According to DFT-r2SCAN, the P–C complex (PSi–CSi) in β-Si₃N₄ (charge -3, C1 symmetry) (remark: the defect has a further local mode, which wasn't calculated; further local modes may be missing) has a d_min(P–N) at the defect of 1.527 Å, a mean C–N distance (defect C to 2 N neighbours) of 1.519 Å and a net spin magnetic moment of 0 μB.